* cubic Co-Ir-Al compound CoIrAl2 (space group #225): DFT-r2SCAN largest atomic moment 0.94 μB, magnetisation 0.00 T, size of the spin polarisation at Fermi level 0.00 %, lead of parallel spins over the best other order -65.1 meV per magnetic atom